1. strontium yttrium gallium telluride Sr$_{2}$YGaTe$_{5}$ in Cmc2$_{1}$, (010) facet, top layer half a layer of Te, then Te, from the bulk band edges: DFT-HSE06 ionization energy 6.0 eV
2. SrAg2SiS4 in I222, S vacancy, in the growth that favours it most: r2SCAN with HSE06 band edges (remark: further charges may be stable) formation energy at the VBM for charge state 0 1.62 eV
3. Cd$_{2}$ZnTe$_{2}$Se in Cmc2$_{1}$, nitrogen on the selenium site (N$_\text{Se}$): r2SCAN+rVV10 with HSE06 band edges (0/−) thermodynamic transition level above the valence band edge 0.06 eV, (0/−) thermodynamic transition level below the conduction band edge 1.69 eV
4. beta-Ga$_{2}$O$_{3}$, nitrogen–carbon defect pair (N$_\text{O}$–C$_\text{O}$): PBE0 (remark: the host may rearrange around C_O(+2)) binding energy (positive means attraction) for (C$_\text{O}$–N$_\text{O}$)$^{+}$ from C$_\text{O}^{2+}$ + N$_\text{O}^{-}$ 2.72 eV